{"formula": "RhAs2", "sg": "#14", "xc": "r²SCAN", "average distance from the Rh site to its 6 nearest neighbors [Å]": 2.469}